First-principles data

HSE06 gives InN₃ScY [Imm2] a theoretical minimum vertical band gap of 2.722 eV.

HSE06@PBE predicts that RbYO2 [R-3m] (+2.25% shear strain between [11-20] and [1-100]) has a theoretical minimum vertical band gap of 5.439 eV.

WC gives Ag₃CuS₈Si₂Zn₂ [P1] a theoretical minimum vertical band gap of 1.410 eV.

HSE06 gives CrO₂ [R3m] a theoretical minimum vertical band gap of 1.899 eV.